Calculated properties

Cd3SeTe2 (space group C2), on the lattice of Hg3SeTe2
functional: DFT (PBEsol)
avg. NN distance rNN: 2.748 Å
mean distance between the Cd site and its first-shell neighbors: 2.753 Å

Ag-Zn compound Ag7Zn3 (space group C2/m), -3% (001) biaxial strain, out-of-plane dimension fixed
functional: r2SCAN meta-GGA
avg. NN distance rNN: 2.705 Å
distance from silver to the closest atom in its first coordination shell: 2.673 Å
maximum distance from Ag to its first-shell neighbors: 2.904 Å

Rh2Co (space group C2/m), +1.5% uniaxial strain along [010], other dimensions held
functional: DFT (PBEsol)
avg. NN distance rNN: 2.561 Å
distance from rhodium to the closest atom in its first coordination shell: 2.550 Å
maximum distance from Rh to its first-shell neighbors: 2.704 Å

HfTi4MoSi4 (hafnium titanium molybdenum silicide) (space group P4/m), +2.4% [110] uniaxial strain, lateral dimensions fixed
functional: r2SCAN meta-GGA
avg. NN distance rNN: 2.528 Å
distance from titanium to the closest atom in its first coordination shell: 2.566 Å
maximum distance from Ti to its first-shell neighbors: 2.723 Å